Calculated properties

O interstitial near the amorphous La₂O₃/amorphous SiO₂ interface, 3.3 Å into the amorphous La2O3 from interface 1, bonded to 3 La + 1 O at charge 0, bonded to 4 La at charge -2 by DFT-r2SCAN (remark: one site in one model; the defect moves or rebonds away from this site; not converged with the cell's size; the same calculation in HSE06 missed its lab check) => defect level (0/-2) above E_V of a-La₂O₃ 0.94 eV